Simulation summary

Crystal  Space group  Case  Theory  Remark  Result
wurtzite AlN  #186  Mg_{Al}–B_{Al}, charge 0, Cs symmetry, local vibrational mode: the highest of 3, mainly a stretch of N-B  r2SCAN meta-GGA  -  harmonic wavenumber 1062 cm-1; harmonic wavenumber (¹⁰B in place of ¹¹B at the defect's B) 1094 cm-1; harmonic wavenumber (¹⁵N in place of ¹⁴N at an N 1.47 Å from the defect's B) 1051 cm-1
the aqueous cleavage of the Si-O bond of Si(OH)3-OSiH3 (a cluster model of SiO2) by H3PO4 with H3O⁺  -  3 further explicit waters, etchant at 1 mol/L, its parts already together, an alternative to the lowest path found, associative path  ωB97M-V/C-PCM//B3LYP-D4  this method missed its lab check  Gibbs energy barrier at 25 °C (largest rise from the reactants or any minimum reached first) 87.3 kJ/mol
hydroxylated α-cristobalite SiO2(101) (single silanols, 4.9 OH/nm²)  -  gain peak (mostly the O-C stretch of CH3 bonded to O) in the infrared difference spectrum (after less before, reacting groups only, field normal to the surface, 20 cm-1 line width) of the step O-Hf(OMe)3* + H2O → O-Hf(OH)(OMe)2* + MeOH (earlier: Hf(OMe)4 monomer binds at O-H and loses OMe as MeOH), A_cell = 1.6 nm²  r2SCAN+rVV10  not checked against measurements; the product may have lower forms  infrared intensity gained (per cell, as that of one line of the same height) 13 km/mol
polar orthorhombic HfO2  #29  Mg_{Hf}–La_{Hf}, ground-state configuration in each charge state  DD-r2SCAN  the supercell may bias an open shell's anisotropy; not checked against measurements  lowest principal value of the elastic dipole (positive if it expands the crystal) (charge 0) 5.6 eV; middle principal value of the elastic dipole (positive if it expands the crystal) (charge 0) 22.2 eV; highest principal value of the elastic dipole (positive if it expands the crystal) (charge 0) 29.8 eV
reconstructed hydroxylated tetragonal SrTiO3(001) with SrO termination, μ2-OH bridging two Sr plus lattice OH, after substitution of 5.0 OH/nm² by Br  -  A = 1.21 nm² per surface cell  r2SCAN+rVV10  a rebuilt layer, which a real surface needn't reach; from a provisional projection  mean ICOHP of the intact back bonds to O before the modification (lifted surface Sr bonded to 4 Br of the added atoms) -0.93 eV; mean ICOHP of the intact back bonds to O after the modification (lifted surface Sr bonded to 4 Br of the added atoms) -0.85 eV
zirconium carbide (ZrC)  #225  Y_{Zr}  optB86b-vdW on r2SCAN geometries  not checked against measurements  solution energy (against bulk Y and bulk Zr) 1.72 eV
ordered Hf0.5Zr0.5O2  #7  N_{O}–F_{O}, polar orthorhombic phase, Hf and Zr in alternate (001) planes, charge -1, spin 1/2, on the O site with 1 Hf and 2 Zr at a mean 2.11 Å and the O site with 2 Hf and 2 Zr at a mean 2.19 Å, about C1 symmetry, nucleus: Zr with 7 O at 2.08 to 2.21 Å, 3.31 Å from the atom with the most spin  DD-PBE0 on HSE06 geometries  hardly checked against measurements for such a metal; much of the isotropic part may be the PAW potential's error; the isotropic part is numerically unsure by about 3 MHz; the orbital term is left out, and may be large; the isotropic part lacks core polarization  isotropic ⁹¹Zr hyperfine coupling a 22.9 MHz
adsorbed Al(Me-amd)(C2H5)2 on RuAl(110) with Al/Ru termination  -  Me-amd: N,N'-dimethylacetamidinate  rev-vdW-DF2  this method missed its lab check on binding energies  harmonic free energy of adsorption at 10 Pa (200 °C) -0.64 eV; harmonic free energy of adsorption at 10 Pa (300 °C) -0.27 eV; harmonic free energy of adsorption at 10 Pa (400 °C) 0.09 eV